[PBEsol] Cu3Au-type Au3Li: ratio of the largest to the smallest principal resistivity = 1.00, electron-phonon resistivity at room temperature along the direction of highest conductivity = 7.75 uOhm cm, resistivity of a square wire of width 8 nm at room temperature = 25.0 uOhm cm, Drude relaxation time at room temperature = 16.8 fs, PBEsol plasma energy = 6.14 eV, electron-phonon resistivity at 77 K in the Ziman approximation = 1.56 uOhm cm
[PBEsol] NiScLu2C4 in Immm, no. 71: ratio of the largest to the smallest principal resistivity = 3.91, electron-phonon resistivity at room temperature along the direction of highest conductivity = 35.02 uOhm cm, resistivity of a square wire of width 8 nm at room temperature = 44.7 uOhm cm
[PBEsol] HfAuZn in P63/mmc: ratio of the largest to the smallest principal resistivity = 2.12, electron-phonon resistivity at room temperature along the direction of highest conductivity = 19.29 uOhm cm, resistivity of a square wire of width 8 nm at room temperature = 29.3 uOhm cm
[PBEsol] HfCuGe in I4/mmm: ratio of the largest to the smallest principal resistivity = 1.28, electron-phonon resistivity at room temperature along the direction of highest conductivity = 11.20 uOhm cm, resistivity of a square wire of width 8 nm at room temperature = 29.1 uOhm cm, Drude relaxation time at room temperature = 22.2 fs, PBEsol plasma energy = 4.27 eV, electron-phonon resistivity at 77 K in the Ziman approximation = 1.88 uOhm cm
[PBEsol] HgBa in Pm-3m, no. 221: ratio of the largest to the smallest principal resistivity = 1.00, electron-phonon resistivity at room temperature along the direction of highest conductivity = 20.83 uOhm cm, resistivity of a square wire of width 8 nm at room temperature = 31.6 uOhm cm
[PBEsol] AgHf in P4/nmm, no. 129: ratio of the largest to the smallest principal resistivity = 1.36, electron-phonon resistivity at room temperature along the direction of highest conductivity = 13.27 uOhm cm, resistivity of a square wire of width 8 nm at room temperature = 27.1 uOhm cm, Drude relaxation time at room temperature = 16.2 fs, PBEsol plasma energy = 4.55 eV, electron-phonon resistivity at 77 K in the Ziman approximation = 2.78 uOhm cm